HSE06 ΔSCF predicts that an O atom (bonded to 3 Al at 1.81 to 1.97 Å; 1.6 Å from the defect's centre; 3.4 Å into the amorphous Al2O3 from the interface at the N face (000-1) of GaN) at interstitial H (charge +1; 2.1 Å into the amorphous Al2O3 from the interface at the N face (000-1) of GaN) in a stack of Al2O3/GaN(0001) (remark: atoms' shifts narrowly missed their lab check; one small model of the interface; the glass has partly ordered; includes a wider rearrangement of the stack) has an O 1s binding energy shift with respect to the same atom without the defect of 1.11 eV.

PBEsol ΔSCF on HSE06+D3(BJ) geometries gives an O atom (bonded to 3 Hf at 2.02 to 2.07 Å; 5.0 Å from the defect's centre; 4.8 Å into the amorphous HfO2 from the other interface) at an O vacancy (charge 0; 4.2 Å into the amorphous HfO2 from the interface) in a stack of monolayer MoS2 capped with amorphous HfO2 (remark: atoms' shifts narrowly missed their lab check; one small model of the interface) an O 1s core-electron binding energy shift (ΔCEBE), zeroed at the interior average of the amorphous HfO2 film without the defect of 0.26 eV, an O 1s core-level shift in the initial-state approximation, relative to the average for atoms inside the amorphous HfO2 in the absence of the defect of 0.23 eV and a final-state shift ΔEFS(O 1s) vs. the mean line inside a-HfO2 without the defect of 0.03 eV.

PBEsol ΔSCF on HSE06 geometries predicts that an O atom (bonded to 2 Hf at 1.91 to 1.95 Å with an angle of 141°; 5.1 Å from the defect's centre; 1.0 Å into the monoclinic HfO2 from the interface) at interstitial H (charge -1; 4.2 Å into the monoclinic HfO2 from the interface) in a stack of monoclinic HfO2(001) on amorphous SiO2 (remark: atoms' shifts narrowly missed their lab check; one small model of the interface) has an O 1s binding energy shift with respect to the same atom without the defect of -0.25 eV, a ΔEB^initial(O 1s) vs. the same atom without the defect of -0.24 eV and a final-state component of the O 1s CLS vs. the same atom in the defect-free cell of -0.01 eV.

PBEsol ΔSCF on r2SCAN geometries predicts that a pair made of Be-site Li and an O monovacancy in α-beryllia (charge -1, atom: O with 3 Be at 1.58 Å and 1 Li at 1.83 Å, 1.8 Å from the defect) (remark: such values missed their lab check) has an O 1s binding energy shift with respect to the pristine bulk of -1.50 eV.

PBEsol ΔSCF on HSE06 geometries gives an O atom (bonded to 3 Zn at 1.91 to 2.21 Å and 1 In at 2.17 Å; 3.7 Å from the defect's centre; 2.8 Å into the amorphous InGaZn4O7 from the interface) at an O vacancy with added 2 H (charge +2; 1.4 Å into the amorphous InGaZn4O7 from the interface) in a stack of all-amorphous HfO2-on-InGaZn4O7 stack (remark: atoms' shifts narrowly missed their lab check; one small model of the interface; includes a wider rearrangement of the stack; atoms move off their sites) an O 1s core-electron binding energy shift (ΔCEBE), zeroed at the interior average of the amorphous InGaZn4O7 film without the defect of -0.29 eV, an O 1s core-level shift in the initial-state approximation, relative to the average for atoms inside the amorphous InGaZn4O7 in the absence of the defect of -0.27 eV and a final-state shift ΔEFS(O 1s) vs. the mean line inside a-InGaZn4O7 without the defect of -0.02 eV.

r2SCAN ΔSCF on HSE06 geometries predicts that an O atom (bonded to 3 Si at 1.78 to 1.90 Å; 2.3 Å from the defect's centre; 1.8 Å into the amorphous SiO2 from the Si0.75Ge0.25/SiO2 interface at the channel's upper face) at a Si dangling bond (backed by one Ge, one O and one Si) with added O (charge +1; 0.2 Å into the Si0.75Ge0.25 from the Si0.75Ge0.25/SiO2 interface at the channel's upper face) in a stack of HfO2/SiO2/Si0.75Ge0.25(001) (channel strained to Si) (remark: atoms' shifts narrowly missed their lab check; one small model of the interface; the alloy is an ordered stand-in; the defect has rebonded away from its first site) has an O 1s binding energy shift with respect to the same atom without the defect of 1.76 eV.

PBEsol ΔSCF on HSE06 geometries predicts that an O atom (bonded to 2 Si at 1.64 Å with an angle of 145°; 5.0 Å from the defect's centre; 0.7 Å into the Si from the interface) at P on Si's site with added H (charge 0; 3.2 Å into the Si from the interface) in a stack of SiO2/Si(001) (remark: atoms' shifts narrowly missed their lab check; one small model of the interface; includes this model's interface dipole) has an O 1s core-electron binding energy shift (ΔCEBE), zeroed at the interior average of the amorphous SiO2 film without the defect of -1.29 eV, an O 1s core-level shift in the initial-state approximation, relative to the average for atoms inside the amorphous SiO2 in the absence of the defect of 0.13 eV and a final-state shift ΔEFS(O 1s) vs. the mean line inside a-SiO2 without the defect of -1.42 eV.

LAK ΔSCF on r2SCAN geometries gives an O atom (neighbours In at 2.06 Å (which has 5 O), In at 2.12 Å (6 O), In at 2.15 Å (6 O); 3.86 Å from the defect) at an O vacancy (charge +2; the missing O was bonded to 4 In; nearest metals In at 2.1 Å, In at 2.1 Å, In at 2.6 Å, In at 3.0 Å and In at 3.5 Å) in am-In2O3 (remark: not checked against measurements; a learned potential made the glass; without the cell's charged background, about 0.2 eV higher per unit of positive charge) an O 1s BE shift vs. mean O BE of the defect-free film of -0.31 eV.

HSE06 ΔSCF on r2SCAN+rVV10 geometries gives an O atom (in C4H12O4Ti; bonded to C and Ti, and to Si of the surface) of reacted Ti(OMe)4 (turned into C4H13O5Ti (with OH from the slab, on Si)) on dimerized Si(100) (2×1) fully covered by OH/H pairs, one per dimer, with the OH groups in line along one side of the row (θ = 0.85 nm⁻²) (remark: not checked against measurements; the surface is metastable, as it has a lower form; other products may be lower) a core-level O 1s binding-energy shift (relative to O bonded to C and Ti in gaseous Ti(OMe)4) of 0.12 eV.

r2SCAN ΔSCF gives an O atom (of a hydroxyl; neighbours Zn at 2.01 Å (which has 4 O), Zn at 2.02 Å (4 O), Zn at 2.03 Å (3 O); H at 0.987 Å; 0.99 Å from the defect) at interstitial H (charge -1; as a hydroxyl; nearest metals Zn at 2.4 Å, Zn at 2.4 Å, Zn at 2.5 Å, Zn at 2.8 Å and In at 2.9 Å) in amorphous In-Ga-Zn-O (In:Ga:Zn = 1:1:2) (remark: a learned potential made the glass; it may ionize in a larger cell; metals trap two of the electrons, and in HSE06 such forms are almost never as stable as charge +1; includes a lasting rearrangement of the glass; without the cell's charged background, about 0.2 eV higher per unit of positive charge) an O 1s BE shift vs. mean O BE of the defect-free film of 1.61 eV.

HSE06 ΔSCF on r2SCAN geometries gives the O atom (of those within 4 Å) whose 1s level changes most at an O vacancy holding two H (charge 0) in amorphous In-Ga-Zn oxide (In:Ga:Zn = 1:3:2) (remark: not checked against measurements; a learned potential made the glass; some sites aren't minima in HSE06; some sites include a lasting rearrangement of the glass) an avg. ΔBE(O 1s) (8 sites, vs. mean O BE of the defect-free film) of -0.28 eV, a minimum ΔEB(O 1s) over 8 sites, referenced to the mean for O in the defect-free film of -1.18 eV, an O 1s chemical shift with respect to the average O 1s binding energy in the defect-free film, highest of 8 sites of 0.42 eV and a 1σ width of the O 1s core-level shift (CLS) distribution for 8 sites of 0.45 eV.

r2SCAN ΔSCF on HSE06 geometries gives an O atom (bonded to 3 Al at 1.78 to 1.95 Å; 2.8 Å from the defect's centre; 2.8 Å into the amorphous Al2O3 from the interface) at an O vacancy (charge 0; 4.2 Å into the amorphous Al2O3 from the interface) in a stack of amorphous ZrO2 on amorphous Al2O3 (remark: atoms' shifts narrowly missed their lab check; one small model of the interface) an O 1s binding energy shift with respect to the same atom without the defect of 0.03 eV.